[r2SCAN] a-InGaZnO4 (low density, 5.53 g/cc), O vacancy holding one H (charge 0; as H on metal; the missing O was bonded to 2 In and 1 Zn; nearest metals In at 1.9 Å, In at 2.3 Å, Zn at 2.4 Å, In at 3.2 Å and Zn at 3.3 Å) (remark: not checked against measurements; a learned potential made the glass; this form is never the stable one in HSE06): rms EPR linewidth ΔB_rms (whole pattern, In, Ga and H hyperfine structure) = 483.6 mT, rms width of the whole ESR spectrum from In, Ga and H hyperfine coupling with the dominant nucleus omitted = 22.8 mT, spin PR (fraction of the ~170-atom supercell) = 0.029